Calculated properties

Compound	Symmetry	System	Theory	Remark	Computed largest eigenvalue gap in the neighborhood of the Fermi level [eV]	Computed HOMO-LUMO gap [eV]	experimental value
tetragonal LiLa₂CuO₂S₂	P4̄m2, no. 115	-	AM05	-	2.104	2.104	-
tetragonal gallium aluminum arsenide (GaAl₅As₆)	P4̄m2, no. 115	Ga_Al⁰ (site 2 of 3), 48-atom cell	rVV10	-	1.076	1.076	-
c-boron nitride	-	-	optB88-vdW	-	4.762	4.762	band gap = 6.35 eV (cubic (c-BN))
orthorhombic W₆PCl₁₇	Imm2, no. 44	V_Cl⁰ (site 3 of 8), 24-atom cell	PBEsol	doubtful: the cells may be in different spin or electronic states, so their differences needn't come from the stated change	0.316	0.000	-
monoclinic strontium scandium bismuth oxide (Sr₂ScBiO₆)	P2₁/c, no. 14	Ba_Sr, 1 in 8	HISS	-	4.881	4.881	-
orthorhombic Cd₂BiAsO₆	Cmc2₁, no. 36	Bi_Cd⁰, 40-atom cell	r2SCAN	-	3.040	0.000	-
Ga3SiCN3	Pm	-	HSE06	-	3.843	3.843	-
rhombohedral indium aluminum oxide (In₃AlO₆)	R3̄, no. 148	-	r2SCAN+D4	-	2.339	2.339	-